Crystal	System	Functional	Remark	Result
non-crystalline Si<sub>0.95</sub>Zr<sub>0.05</sub>O<sub>2</sub>	-	r²SCAN+rVV10	a learned potential made the glass; this method failed its lab check; its conductivities tend to be low	Allen-Feldman thermal conductivity at 300 K 0.883 W/(m K); thermal diffusivity at 300 K 0.533 mm²/s
amorphous Fe46Co30Ta15B9	-	DFT-r2SCAN	a learned potential made the glass	density 9.952 g/cm³; mean coordination 12.32; mean bond length 2.575 Å; formation energy 0.046 eV/atom
amorphous Ge9Se75S16	-	r²SCAN+rVV10	a learned potential made the glass	harmonic heat capacity (500 K) 0.343 J/(g K); harmonic heat capacity (600 K) 0.346 J/(g K)
non-crystalline Ta–O (28.6 at.% Ta and 71.4 at.% O)	Pd<sub>Ta</sub>, site-averaged	DFT-HSE06	this method failed its lab check; a learned potential made the glass	transition level above valence band (0/-1) 1.74 eV; transition level below conduction band (0/-1) 3.15 eV; transition level above valence band (-1/-2) 2.07 eV; transition level below conduction band (-1/-2) 2.81 eV; transition level above valence band (-2/-3) 2.43 eV; transition level below conduction band (-2/-3) 2.46 eV